Crystal & Space group & Functional & Result & observed \\
\hline
RbPdAuCl4 & C2/m & r²SCAN & computed direct band gap 1.81 eV & - \\
Ta2O2Cl5 & C2/m & r2SCAN+rVV10 & formation energy -2.12 eV atom⁻¹ & - \\
CuThCl6 & C2 & r²SCAN & V/N 30.2 Å³ per atom & - \\
BaCO3 & P213 & PBE & formation energy -2.22 eV atom⁻¹ & BaCO3 (witherite, Pnma): formation enthalpy = -1219 kJ/mol (298 K) \\
Cs2PdSb2 & Cmcm & PBE & computed direct band gap 1.05 eV & - \\
BiZnO2Br & P4mm & optB86b-vdW & formation energy -1.30 eV atom⁻¹ & - \\
Bi2Al2Cr2O9 & Pbam & r²SCAN & formation energy -2.17 eV atom⁻¹ & - \\
CaZrNi2Sb2 & P-4m2 & PBE & net spin moment 0.00 μB per atom & - \\